Calculated properties

Calculations on a surface Al atom (bonded to 4 O; 2.4 Å below the adsorbate-free surface's top heavy atom) beside reacted ZnEt2 (split into C2H5Zn (on O) and C2H5 (on Al)) on bare amorphous Al2O3 (coverage 0.90 per nm²) with r2SCAN ΔSCF on r2SCAN+rVV10 geometries (remark: its lab check passed, but had no case like this; one small patch, and a learned potential made the glass; its calibration, in a metal, may not carry over; other products may be lower) yield a core-level Al 2p3/2 binding energy (from the vacuum level of the adsorbate-free surface, calibrated to one measured line) of 80.38 eV. Calculations on initially bare GaN(10-10), after adsorbing 9.1 HBr per nm² (0.99 nm² cell) with HSE06//r2SCAN+rVV10 (remark: a rebuilt layer, which a real surface needn't reach) yield a highest occupied level of the slab's upper half (relative to vacuum) of -7.58 eV and a lowest unoccupied level of the slab's upper half (relative to vacuum) of -4.02 eV. Calculations on the gas-phase proton-transfer reaction Nb(CH₃O)₂Cl₃ + CH₃OH → Nb(CH₃O)₃Cl₂ + HCl with transition-state theory with Eckart tunneling on ωB97M-V//ωB97X-D3(BJ) (remark: this method missed its lab check on rates) yield a log10 of the reaction probability per collision (100 °C, high-pressure limit) of -4.8, a log10 of the reaction probability per collision (200 °C, high-pressure limit) of -4.9, a log10 of the reaction probability per collision (300 °C, high-pressure limit) of -5.0 and a log10 of the reaction probability per collision (400 °C, high-pressure limit) of -5.0. Calculations on grain-boundary diffusion of B in the bcc W Σ13 (510)[001] symmetric tilt boundary with DFT-PBEsol (remark: the same calculation in r2SCAN missed its lab check) yield a segregation energy from its most stable site in bulk W (negative if bound) of -4.68 eV. With DFT (r2SCAN), we obtain for the Be–Si complex (Be_Ga–Si_Ga) in GaAs (charge 0, Cs symmetry, local vibrational mode: the 4th highest of 6) a harmonic wavenumber of 373 cm-1 and a harmonic wavenumber (³⁰Si in place of ²⁸Si at the defect's Si) of 363 cm-1. Calculations on a surface Hf atom (bonded to 6 O, and to C of the adsorbate; 0.9 Å below the adsorbate-free surface's top heavy atom; one of 2 alike) beside the adsorbed product of the step CCTBA → CO* + C11H10Co2O5* (CCTBA dissociates at its Co-C bond) on clean monoclinic HfO₂(1̄11) slab (adsorption density 0.76 nm⁻²) with r2SCAN ΔSCF on r2SCAN+rVV10 geometries (remark: its lab check passed, but had no case like this; the product may have lower forms; less sure, as electrons probably drifted into a level that the hole pulls down; less sure for a transition metal in a compound) yield a core-level Hf 4f7/2 binding-energy shift (relative to the substrate's own line) of -0.14 eV and a final-state (screening) part of the Hf 4f7/2 shift (relative to the substrate's own line) of -0.07 eV. Calculations on the reaction H* + H* → H2(g) (recombinative desorption) at two bonded surface atoms (In-H and As-H) on otherwise clean InAs(110) (1.57 nm² cell) with r2SCAN+rVV10 yield a Bader charge of the reacting As atom at the transition state of -0.62 e and a Bader charge of the reacting In atom at the transition state of 0.84 e. Calculations on the etch step (*O)2SiF2 + HCl(g) → (*O)SiClF2 + *OH (HCl breaking the Si-O back bond; once the site has reacted with 2 HF) on siloxane-terminated α-quartz SiO₂(0001), bare (lateral cell size: 1.44 nm²) with transition-state theory on r2SCAN+rVV10 (remark: this method missed its lab check on barriers) yield a log10 of the rate of crossing the barrier in s⁻¹ (from the gas at 1 Torr, per free site, 25 °C) of -13.6, a log10 of the rate of crossing the barrier in s⁻¹ (from the gas at 1 Torr, per free site, 250 °C) of -6.9, a log10 of the rate of crossing the barrier in s⁻¹ (from the gas at 1 Torr, per free site, 600 °C) of -3.1, a log10 of the rate constant of crossing the barrier in s⁻¹ (from the adsorbed state, 25 °C) of -8.0 and a log10 of the rate constant of crossing the barrier in s⁻¹ (from the adsorbed state, 250 °C) of 0.2. Calculations on interstitial B at the metastable form of the coincidence interface of Si-terminated NiSi2(111) with N-terminated TiN(111) (most stable solute position, Γ = 1/0.88 atoms/nm², 7:12 interface supercell, twisted by 10.9°, TiN lattice strained -2.8% and -2.8%) with DFT (r2SCAN) (remark: an idealized interface, with no sites tried inside the TiN; the clean interface may be only metastable) yield a shortest B-N distance from the solute of 1.46 Å, a shortest B-Ni distance from the solute of 1.98 Å, a Bader charge of the B solute of 1.38 e and a Voronoi volume of the B solute of 8.6 Å³. With r2SCAN+rVV10//rev-vdW-DF2, we obtain for the reaction AlCl3* → AlCl2* + Cl* on Al-terminated γ-TiAl(110) precovered with 6.6 I per nm² (1.37 nm² cell) (remark: the same calculation in rev-vdW-DF2 missed its lab check on clean surfaces' barriers; the surface itself rearranges; the barrier may be far too high, as the path may not begin at the reactant's lowest pose; may include a further rebuilding of the surface; the slab's lower magnetic state isn't used) an activation barrier from the adsorbed reactant of 0.93 eV. Calculations on Pt on Pb's site in tetragonal PbTiO3 (P4mm) with DD-RSH-CAM (remark: a further charge may be stable) yield a lowest stable charge of 0.00 e. Calculations on the Langmuir–Hinshelwood reaction between Si₃H₈* and I* giving SiH₃SiH₂SiH₂* and HI* on Si-terminated HfSi(210) (axis convention b < c < a) with r2SCAN+rVV10//rev-vdW-DF2 (remark: the same calculation in rev-vdW-DF2 missed its lab check; an adsorbate has partly split) yield an activation barrier from the separately adsorbed reactants of 1.24 eV. With harmonic transition-state theory on rev-vdW-DF2, we obtain for the reaction HCHO* → HCO* + H* on Mo(110) precovered with 10.7 F per nm² (1.12 nm² cell) (remark: this method missed its lab check on clean surfaces' barriers; the layer rearranges into a higher form than its reference, and a lower one may exist; the layer has a lower arrangement that the search missed) a log10 of the forward rate constant in s⁻¹ (200 °C) of 9.6, a log10 of the forward rate constant in s⁻¹ (300 °C) of 10.3, a log10 of the forward rate constant in s⁻¹ (400 °C) of 10.7 and a log10 of the backward rate constant in s⁻¹ (300 °C, per site at unit coverages) of 5.3. With rev-vdW-DF2, we obtain for the band of the Mo-O stretch of O bonded to Mo and Zn (one mode per cell) at the reacting site after the step MoO2Cl2 → MoO2Cl* + Cl* on bare wz-ZnO(101̄0) (slab model with a cell area of 1.3 nm²) (remark: such values missed their lab check in r2SCAN+rVV10; the product may have lower forms) a harmonic wavenumber of 837 cm-1. Calculations on a C atom (bonded to H, C and 2 Co) of intact adsorbed dicobalt hexacarbonyl tert-butylacetylene on hydroxylated monoclinic ZrO2(-111), with 4.5 bridging OH per nm² (coverage 0.75 per nm²) with r2SCAN on r2SCAN+rVV10 geometries (remark: at best metastable, as a reacted form is lower) yield a Bader charge of C (ground state) of -0.26 e. Calculations on amorphous TaC with one added Nb atom (largest interstitial voids as initial sites, relaxed, arithmetic mean over sites) with PBEsol on r2SCAN geometries (remark: not checked against measurements; a learned potential made the glass; an estimate, as the glass settled further at some sites; the glass settled further at some sites) yield a solution energy (against bulk Nb) of -1.80 eV.